Computed values

| Formula | System | Theory | Remark | Result |
|---|---|---|---|---|
| gaseous MoO2(OH)⁺ | singlet, cation of: hydroxodioxomolybdenum | ωB97X-D3(BJ) | - | ZPE 0.536 eV; minimum harmonic frequency ω_min 223 cm-1; maximum harmonic vibrational wavenumber 3807 cm-1 |
| gaseous Ga(vinyl)⁻ | doublet, anion of: vinylgallium | ωB97X-D3(BJ) | more diffuse functions might bind the anion more; the ion is at best metastable | ZPE 1.065 eV; minimum harmonic frequency ω_min 167 cm-1; maximum harmonic vibrational wavenumber 3128 cm-1 |
| gaseous Mo(MeCp)⁻ | septet, anion of: (methylcyclopentadienyl)molybdenum | ωB97X-D3(BJ) | - | ZPE 2.985 eV |
| gaseous GaMe2(OH)⁺ | doublet, cation of: hydroxodimethylgallium | ωB97X-D3(BJ) | - | ZPE 2.264 eV |
| gaseous SiH3(NiPr2) | name: (diisopropylamino)silane (DIPAS) | ωB97X-D3(BJ) | - | ZPE 6.045 eV |
| gaseous P(vinyl)⁺ | doublet, rearranged, cation of: vinylphosphorus | ωB97X-D3(BJ) | - | ZPE 1.138 eV; minimum harmonic frequency ω_min 180 cm-1; maximum harmonic vibrational wavenumber 3251 cm-1 |
| gaseous AgCp⁻ | doublet, anion of: (cyclopentadienyl)silver | ωB97X-D3(BJ) | - | ZPE 2.205 eV |
| gaseous SiH2(OSiH3)⁺ | singlet, cation of: dihydrido(siloxo)silicon | ωB97X-D3(BJ) | - | ZPE 1.266 eV; minimum harmonic frequency ω_min 24 cm-1; maximum harmonic vibrational wavenumber 2382 cm-1 |